Computed values

pristine NiAl (110) facet, surface Ni atom (bonded to 6 Al and 4 Ni, and to C of the adsorbate; level with the adsorbate-free surface's top heavy atom) beside reacted Cr(CO)6 (split into C5CrO5 (on Al and Ni) and CO (on Ni)), coverage 1.08 per nm²
functional: RPBE ΔSCF on r2SCAN+rVV10 geometries
remark: its lab check passed, but had no case like this; other products may be lower
Ni 2p3/2 binding energy (referenced to the Fermi level, calibrated to one measured line): 853.77 eV
nickel 2p3/2 core-electron binding energy shift (ΔCEBE) from the same level in the substrate: 0.89 eV

clean NiSi(010) slab (Miller indices referred to the Pnma cell with b shortest), surface Ni atom (bonded to H and 5 Si, and to Al of the adsorbate; 0.2 Å above the adsorbate-free surface's top heavy atom) beside intact adsorbed AlH3(NMe3), coverage 0.89 per nm²
functional: PBEsol ΔSCF on r2SCAN+rVV10 geometries
remark: its lab check passed, but had no case like this; the thin slab distorts; the surface is metastable, as it has a lower form; its calibration, in a metal, may not carry over; at best metastable, as a reacted form is lower
Ni 2p3/2 binding energy (referenced to the Fermi level, calibrated to one measured line): 853.17 eV